With HISS, we obtain for an O vacancy with added 2 H near the interface of SiO2 on the polar faces of 4H-SiC (model 3) (a-SiO₂, 0.8 Å from interface 1 with the Si-terminated (0001) face of 4H-SiC) (remark: one site in one model; not checked against measurements) a passivation energy gain relative to 2 free H atoms (positive = bound), for charge +2 both with and without the added atoms of 7.29 eV, a passivation energy gain relative to 2 free H atoms (positive = bound), for charge +1 both with and without the added atoms of 6.57 eV, a passivation energy gain relative to 2 free H atoms (positive = bound), for charge 0 both with and without the added atoms of 5.09 eV, a binding energy (positive if bound) relative to 2 free H atoms (Fermi level at the VBM of 4H-SiC) of 7.29 eV, a binding energy (positive if bound) relative to 2 free H atoms (Fermi level at mid-gap of 4H-SiC) of 5.09 eV and a binding energy (positive if bound) relative to 2 free H atoms (Fermi level at the CBM of 4H-SiC) of 5.09 eV.

Calculations on the V_N + 2H defect close to the Al₂O₃/Al₀.₂₅Ga₀.₇₅N(0001) interface (Al₂O₃/Al₀.₂₅Ga₀.₇₅N interface 1, gallium-polar (0001) orientation of the Al₀.₂₅Ga₀.₇₅N, 1.5 Å into the Al₀.₂₅Ga₀.₇₅N) with HSE06 (remark: one site in one model; not checked against measurements) yield a passivation energy gain relative to 2 free H atoms (positive = bound), for charge 0 both with and without the added atoms of 4.28 eV, a passivation energy gain relative to 2 free H atoms (positive = bound), for charge -1 both with and without the added atoms of 4.92 eV, a passivation energy gain relative to 2 free H atoms (positive = bound), for charge -2 both with and without the added atoms of 4.66 eV and a passivation energy gain relative to 2 free H atoms (positive = bound), for charge -3 both with and without the added atoms of 4.37 eV.

With r2SCAN, we obtain for V_O with 2 added H near the a-La₂O₃/a-SiO₂ interface (depth in a-SiO₂ = 6.0 Å, relative to interface 1) (remark: one site in one model; the passivant doesn't stay bonded at the defect; not checked against measurements) a passivation energy gain relative to 2 free H atoms (positive = bound), for charge +2 both with and without the added atoms of 6.48 eV.

Calculations on the V_O + 2H defect close to the HfO₂/GaN(0001) interface (Ga-face (0001) GaN/a-HfO₂ interface 1, 0.8 Å into the HfO₂) with HISS (remark: one site in one model; includes a wider rearrangement of the stack; a lower structure may be missing; not checked against measurements) yield a passivation energy gain relative to 2 free H atoms (positive = bound), for charge +2 both with and without the added atoms of 6.02 eV and a binding energy vs. 2 free H atoms (bound if > 0), Fermi energy at the centre of the GaN gap of 6.02 eV.